* CaNiGa₂(001) slab in Cmcm, No. 63, 10.3 Å thick film: HSE06 electronic DOS in a window of about ±0.2 eV centered on the Fermi energy 0.390 states/eV per atom